A 2D sheet of Hf₂ZrSnS₈ (No. 12) (number of layers: 1) was studied in r2SCAN+D3(BJ)-ATM+SOC, where its electron effective mass equals 0.39 m_e.
Within DFT (r2SCAN), Re on the Cu site in stannite copper zinc tin sulphide (site fraction 1/8) (remark: doubtful: the moment doesn't fit the electron count, so bands are partly filled on this k-mesh) is found to have a net spin magnetisation per cell of 0.741 Bohr magnetons and a largest on-site spin moment of 0.265 Bohr magnetons.
Within vdW-DF3-opt2, the MgPt₂Al(100) surface (No. 139) (10.2 Å slab) is found to have a mean density of states in a window of roughly ±0.2 eV centred on EF of 0.422 states/eV per atom.
the InAl₄P₄As(112̄0) surface (No. 160) (7.9 Å slab) was studied in DFT (r2SCAN), where its electron affinity equals 4.12 eV.
Zn on the Cu site in Ag₇Cu (No. 225) (site fraction 1/4) was studied in DFT (PBEsol), where its mean density of states in a window of roughly ±0.4 eV centred on EF equals 0.274 states/eV per atom.
Within DFT (PBEsol), the ZrMoN(100) surface (No. 129) (11.2 Å slab) is found to have a γ_surf of 3.12 J/m^2.
A neutral native O interstitial in pyrochlore gadolinium iridate (44-atom supercell) was studied in hybrid DFT (HSE06), where its largest on-site spin moment equals 6.929 Bohr magnetons.
CdZn2S2Se (P63mc) was studied in vdW-DF3-opt2 (remark: doubtful: it includes the strain energy of another functional's geometry), where its ΔHf equals -0.74 eV/atom.
Within DFT (PBEsol), a neutral missing Zr atom in Hf₃ZrTiN₅ (No. 160) (40-atom supercell) is found to have a mean density of states in a window of roughly ±0.4 eV centred on EF of 0.292 states/eV per atom.
Within MACE-MPA-0 (machine-learned potential), a neutral missing Nb atom (site 1 of 2) in SnZrNb₂S₈ (No. 156) (48-atom cell, chemical potentials of the pure elements) (remark: doubtful: it includes the strain energy of another functional's geometry) is found to have a formation energy E_f of 4.07 eV.
Within vdW-DF-C09, a neutral As-on-Au antisite in LaAuAs (No. 156) (27-atom supercell) (remark: doubtful: a reported test of magnetic order or of stability may not show what is said of it) is found to have a mean density of states in a window of roughly ±0.4 eV centred on EF of 0.412 states/eV per atom.
Within r2SCAN-L, RhNi3 (P63/mmc) (remark: doubtful: it includes the strain energy of another functional's geometry) is found to have a ΔHf of 0.03 eV/atom.
A neutral native Te interstitial in Zn₄STe₃ (No. 38) (32-atom cell, chemical potentials of the pure elements) was studied in DFT (PBEsol), where its formation energy E_f equals 1.81 eV.
Within r2SCAN+rVV10, the RuIr₂Co₂(0001) surface (No. 166) (10.5 Å slab) is found to have a net magnetization of 1.28 μB/atom.
the BaMgAu₂Al₂(112̄0) surface (No. 164) (6.7 Å slab) was studied in DFT (r2SCAN), where its workfunction equals 3.64 eV.
A (11-20) film of IrCo2Ni (about 8 Å thick) was studied in hybrid DFT (HSE06) (remark: doubtful: the run may have ended in a false, metastable or unconverged electronic or spin state), where its mean density of states in a window of roughly ±0.2 eV centred on EF equals 0.224 states/eV per atom, its spin polarization ratio near the Fermi energy equals -4.18 % and its largest on-site spin moment equals 2.287 Bohr magnetons.